DFT results

At the DFT-r2SCAN level, NiCu3 in I4/mmm shows a resistivity at 300 K with current parallel to a of 2.6 μΩ·cm and a ρ (I ∥ c) at 300 K of 2.1 μΩ·cm. Experiment gives Cu0.75Ni0.25 (alloy, Fm-3m) a resistivity of 30.6 μΩ cm (polycrystal, 293 K, annealed, nominal composition).
According to DFT-r2SCAN, NbCoSi in Pnma has a resistivity at 300 K with current parallel to a of 71 μΩ·cm, a ρ (I ∥ b) at 300 K of 36 μΩ·cm and a ρ (I ∥ c) at 300 K of 47 μΩ·cm.
At the DFT-r2SCAN level, SrAu2Al2 in P4/nmm shows a resistivity at 300 K with current parallel to a of 19 μΩ·cm and a ρ (I ∥ c) at 300 K of 48 μΩ·cm.
According to PBEsol+SOC, ThRhSn in P-62m has a resistivity at 300 K with current parallel to a of 69 μΩ·cm and a ρ (I ∥ c) at 300 K of 27 μΩ·cm.
According to DFT-r2SCAN, SrAl2 in Imma has a resistivity at 300 K with current parallel to a of 17 μΩ·cm, a ρ (I ∥ b) at 300 K of 48 μΩ·cm and a ρ (I ∥ c) at 300 K of 35 μΩ·cm.
At the PBEsol+SOC level, SrYPt2As2 in P6_3/mmc shows a resistivity at 300 K with current parallel to a of 28 μΩ·cm and a ρ (I ∥ c) at 300 K of 180 μΩ·cm.
At the PBEsol+SOC level, Ni2HfSb in P63/mmc shows a resistivity at 300 K with current parallel to a of 36 μΩ·cm and a ρ (I ∥ c) at 300 K of 130 μΩ·cm.
At the DFT-r2SCAN level, Sc3GeSe2 in Immm shows a resistivity at 300 K with current parallel to a of 21 μΩ·cm, a ρ (I ∥ b) at 300 K of 18 μΩ·cm and a ρ (I ∥ c) at 300 K of 20 μΩ·cm.